Pr2Co3CuB4 (space group C222) / GGA-PBEsol / avg. distance from Cu to its 4 NNs: 2.071 angstrom